1. amorphous SiO2 with 4.1 OH/nm², reaction Mo(CO)6 → Mo(CO)5* + CO at a full inhibitor layer of pivalic acid (bound by tBuCOOH + OH* → C5H9O2* + H2O; 2.8 per nm²), at a gas pressure of 10 Pa, in a 1.45 nm² simulation cell: transition-state theory on ωB97M-V//r2SCAN+rVV10 (remark: not checked against measurements; one patch of a glass that a learned potential made; the slab has a lower form; with estimated vibrations) log10 of the rate constant from the adsorbed state in s⁻¹ at 250 °C -5.4